Bi_3 cluster on the bare (0001) surface of θ-TaN with Ta as the outermost layer, lowest form found, unreacted with the surface by r2SCAN+rVV10 (remark: this method missed its lab check; the program warned about an electronic state; the slab's magnetism may be an artefact) => cluster binding energy per atom vs. separated adatoms on the surface (positive = bound) -0.06 eV, energy cost of splitting off one atom as an isolated adatom 0.14 eV, E_b = (E_slab + n E_atom − E_cluster/slab)/n 4.62 eV
gold cluster (n = 2) on a bare MgO(100) substrate, lowest form found, unreacted with the surface by HSE06+D3(BJ)//r2SCAN+rVV10 (remark: the same calculation in r2SCAN+rVV10 missed its lab check) => cluster binding energy per atom vs. separated adatoms on the surface (positive = bound) 0.89 eV, energy cost of splitting off one atom as an isolated adatom 1.78 eV, E_b = (E_slab + n E_atom − E_cluster/slab)/n 2.05 eV
Rh_5 on TiN(111) whose next N layer is fully replaced by NH, lowest form found, unreacted with the surface by r2SCAN+rVV10 (remark: this method missed its lab check; rests on an intact structure that is metastable against reacting with the surface; an idealized termination) => cluster binding energy per atom vs. separated adatoms on the surface (positive = bound) 0.96 eV, energy cost of splitting off one atom as an isolated adatom 1.62 eV, E_f/atom, referenced to the bulk metal 2.55 eV, E_b = (E_slab + n E_atom − E_cluster/slab)/n 3.24 eV, energy to split into supported clusters of 3 and 2 atoms 3.13 eV
2-atom molybdenum cluster supported on bare β-Si3N4(0001), lowest form found, unreacted with the surface by r2SCAN+rVV10 (remark: this method missed its lab check; an atom lies within the surface; the surface is metastable, as it has a lower form) => cluster binding energy per atom vs. separated adatoms on the surface (positive = bound) 0.07 eV, energy cost of splitting off one atom as an isolated adatom 0.14 eV, E_f/atom, referenced to the bulk metal 0.81 eV, E_b = (E_slab + n E_atom − E_cluster/slab)/n 5.18 eV
a 6-atom In cluster on Ru(0001), with a full layer of H in fcc hollows, lowest form found, unreacted with the surface by r2SCAN+rVV10 (remark: this method missed its lab check; a larger cell may hold a lower, longer shape) => cluster binding energy per atom vs. separated adatoms on the surface (positive = bound) 0.05 eV, energy cost of splitting off one atom as an isolated adatom -0.05 eV, E_b = (E_slab + n E_atom − E_cluster/slab)/n 2.61 eV, energy to split into supported clusters of 4 and 2 atoms 0.03 eV, energy to split into supported clusters of 3 and 3 atoms 0.00 eV
2-atom Cu cluster on bare Si0.5Ge0.5(100), with buckled dimers (p(2×2)), lowest form found, unreacted with the surface by HSE06+D3(BJ)//r2SCAN+rVV10 (remark: the same calculation in r2SCAN+rVV10 missed its lab check; the program warned about an electronic state) => cluster binding energy per atom vs. separated adatoms on the surface (positive = bound) 0.36 eV, energy cost of splitting off one atom as an isolated adatom 0.72 eV, E_b = (E_slab + n E_atom − E_cluster/slab)/n 2.91 eV
3-atom bismuth cluster on the (100) surface of copper, lowest form found, unreacted with the surface by r2SCAN+rVV10 (remark: this method missed its lab check) => cluster binding energy per atom vs. separated adatoms on the surface (positive = bound) 0.08 eV, energy cost of splitting off one atom as an isolated adatom 0.04 eV, E_b = (E_slab + n E_atom − E_cluster/slab)/n 3.46 eV
3-atom iridium cluster on the (111) surface of aluminum, lowest form found, including any reaction with the surface by DFT (PBEsol) (remark: the same calculation in r2SCAN+rVV10 missed its lab check; may include a change of the surface itself; it reacts with the surface, and a lower structure may well be missing) => cluster binding energy per atom vs. separated adatoms on the surface (positive = bound) 1.79 eV, E_f/atom, referenced to the bulk metal -0.97 eV, E_b = (E_slab + n E_atom − E_cluster/slab)/n 9.35 eV
Ru2 adsorbed on the α-cristobalite SiO2(101) surface with 4.9 Si-H groups per nm², lowest form found, including any reaction with the surface by HSE06+D3(BJ)//r2SCAN+rVV10 (remark: the same calculation in r2SCAN+rVV10 missed its lab check; it reacts with the surface, and a lower structure may well be missing) => cluster binding energy per atom vs. separated adatoms on the surface (positive = bound) 0.95 eV, E_b = (E_slab + n E_atom − E_cluster/slab)/n 2.91 eV
adsorbed antimony cluster of 5 atoms on single-layer MoS2, lowest form found, unreacted with the surface by r2SCAN+rVV10 (remark: this method missed its lab check) => cluster binding energy per atom vs. separated adatoms on the surface (positive = bound) 1.99 eV, energy cost of splitting off one atom as an isolated adatom 1.39 eV, E_b = (E_slab + n E_atom − E_cluster/slab)/n 2.26 eV, energy to split into supported clusters of 3 and 2 atoms 2.32 eV
titanium cluster (n = 3) on a bare GaN(10-10) substrate, lowest form found, unreacted with the surface by r2SCAN+rVV10 (remark: this method missed its lab check; rests on an intact structure that is metastable against reacting with the surface) => cluster binding energy per atom vs. separated adatoms on the surface (positive = bound) 0.10 eV, energy cost of splitting off one atom as an isolated adatom -0.03 eV, E_f/atom, referenced to the bulk metal 0.39 eV, E_b = (E_slab + n E_atom − E_cluster/slab)/n 4.49 eV
4-atom Pt nanocluster on the clean (10-10) face of wurtzite-type ZnO, lowest form found, unreacted with the surface by r2SCAN+rVV10 (remark: this method missed its lab check; rests on an intact structure that is metastable against reacting with the surface) => cluster binding energy per atom vs. separated adatoms on the surface (positive = bound) 1.24 eV, energy cost of splitting off one atom as an isolated adatom 1.73 eV, E_f/atom, referenced to the bulk metal 1.78 eV, E_b = (E_slab + n E_atom − E_cluster/slab)/n 4.33 eV, energy to split into supported clusters of 2 and 2 atoms 2.49 eV
5-atom copper cluster on the (0001) surface of titanium, lowest form found, unreacted with the surface by DFT (PBEsol) (remark: the same calculation in r2SCAN+rVV10 missed its lab check; a larger cell may hold a lower, longer shape; the program warned about an electronic state; the slab's magnetism may be an artefact) => cluster binding energy per atom vs. separated adatoms on the surface (positive = bound) 0.21 eV, energy cost of splitting off one atom as an isolated adatom 0.23 eV, E_f/atom, referenced to the bulk metal -0.01 eV, E_b = (E_slab + n E_atom − E_cluster/slab)/n 4.09 eV, energy to split into supported clusters of 3 and 2 atoms 0.31 eV
a 4-atom Mo cluster on hydroxylated monoclinic HfO2(-111), with 2.3 terminal OH and 2.3 bridging OH per nm², lowest form found, unreacted with the surface by r2SCAN+rVV10 (remark: this method missed its lab check; rests on an intact structure that is metastable against reacting with the surface) => cluster binding energy per atom vs. separated adatoms on the surface (positive = bound) 1.90 eV, E_f/atom, referenced to the bulk metal 2.76 eV, E_b = (E_slab + n E_atom − E_cluster/slab)/n 3.22 eV, energy to split into supported clusters of 2 and 2 atoms 2.83 eV
6-atom Al cluster on CH3-terminated Si(111), with one CH3 per top-layer Si atom, lowest form found, unreacted with the surface by DFT (PBEsol) (remark: the same calculation in r2SCAN+rVV10 missed its lab check) => cluster binding energy per atom vs. separated adatoms on the surface (positive = bound) 2.00 eV, E_f/atom, referenced to the bulk metal 1.55 eV, E_b = (E_slab + n E_atom − E_cluster/slab)/n 2.26 eV, energy to split into supported clusters of 4 and 2 atoms 4.24 eV, energy to split into supported clusters of 3 and 3 atoms 4.32 eV
titanium cluster (n = 2) on a bare WC(0001) substrate with an tungsten-terminated surface, lowest form found, unreacted with the surface by DFT (PBEsol) (remark: the same calculation in r2SCAN+rVV10 missed its lab check) => cluster binding energy per atom vs. separated adatoms on the surface (positive = bound) 0.10 eV, energy cost of splitting off one atom as an isolated adatom 0.20 eV, E_f/atom, referenced to the bulk metal 0.55 eV, E_b = (E_slab + n E_atom − E_cluster/slab)/n 5.27 eV
ruthenium cluster (n = 5) on a bare RuO2(110) substrate, lowest form found, unreacted with the surface by RPBE (remark: the same calculation in r2SCAN+rVV10 missed its lab check; the slab's magnetism may be an artefact) => cluster binding energy per atom vs. separated adatoms on the surface (positive = bound) 1.39 eV, energy cost of splitting off one atom as an isolated adatom 1.78 eV, E_f/atom, referenced to the bulk metal 1.57 eV, E_b = (E_slab + n E_atom − E_cluster/slab)/n 4.41 eV
adsorbed molybdenum cluster of 6 atoms on single-layer WS2, lowest form found, unreacted with the surface by rev-vdW-DF2 (remark: the same calculation in r2SCAN+rVV10 missed its lab check) => cluster binding energy per atom vs. separated adatoms on the surface (positive = bound) 3.22 eV, E_f/atom, referenced to the bulk metal 2.53 eV, E_b = (E_slab + n E_atom − E_cluster/slab)/n 4.23 eV, energy to split into supported clusters of 4 and 2 atoms 4.94 eV, energy to split into supported clusters of 3 and 3 atoms 5.83 eV
Pd_6 supported on single-layer h-BN, lowest form found, unreacted with the surface by r2SCAN+rVV10 (remark: this method missed its lab check) => cluster binding energy per atom vs. separated adatoms on the surface (positive = bound) 1.21 eV, energy cost of splitting off one atom as an isolated adatom 1.60 eV, E_b = (E_slab + n E_atom − E_cluster/slab)/n 2.50 eV, energy to split into supported clusters of 4 and 2 atoms 2.52 eV, energy to split into supported clusters of 3 and 3 atoms 3.57 eV
bismuth cluster (n = 2) on a bare AlN(10-10) substrate, lowest form found, unreacted with the surface by r2SCAN+rVV10 (remark: this method missed its lab check) => cluster binding energy per atom vs. separated adatoms on the surface (positive = bound) 0.64 eV, energy cost of splitting off one atom as an isolated adatom 1.29 eV, E_b = (E_slab + n E_atom − E_cluster/slab)/n 2.67 eV
2-atom Ta cluster on hydroxylated α-Al2O3(0001), with 15.3 bridging OH per nm², lowest form found, unreacted with the surface by r2SCAN+rVV10 (remark: this method missed its lab check; rests on an intact structure that is metastable against reacting with the surface) => cluster binding energy per atom vs. separated adatoms on the surface (positive = bound) 1.67 eV, energy cost of splitting off one atom as an isolated adatom 3.35 eV, E_f/atom, referenced to the bulk metal 5.13 eV, E_b = (E_slab + n E_atom − E_cluster/slab)/n 3.17 eV
cluster of 4 Mo atoms on a single layer of 1T-PtSe2, lowest form found, unreacted with the surface by rev-vdW-DF2 (remark: the same calculation in r2SCAN+rVV10 missed its lab check; rests on an intact structure that is metastable against reacting with the surface; the flat form isn't level) => cluster binding energy per atom vs. separated adatoms on the surface (positive = bound) 1.61 eV, energy cost of splitting off one atom as an isolated adatom 2.01 eV, E_f/atom, referenced to the bulk metal 2.83 eV, E_b = (E_slab + n E_atom − E_cluster/slab)/n 3.93 eV, energy to split into supported clusters of 2 and 2 atoms 2.71 eV
3-atom iridium cluster on the (111) surface of iridium, lowest form found, unreacted with the surface by DFT (PBEsol) (remark: the same calculation in r2SCAN+rVV10 missed its lab check) => cluster binding energy per atom vs. separated adatoms on the surface (positive = bound) 0.69 eV, energy cost of splitting off one atom as an isolated adatom 1.22 eV, E_f/atom, referenced to the bulk metal 1.55 eV, E_b = (E_slab + n E_atom − E_cluster/slab)/n 6.83 eV
3-atom copper cluster on the (110) surface of tantalum, lowest form found, unreacted with the surface by DFT (PBEsol) (remark: the same calculation in r2SCAN+rVV10 missed its lab check) => cluster binding energy per atom vs. separated adatoms on the surface (positive = bound) 0.10 eV, energy cost of splitting off one atom as an isolated adatom 0.18 eV, E_f/atom, referenced to the bulk metal -0.02 eV, E_b = (E_slab + n E_atom − E_cluster/slab)/n 4.09 eV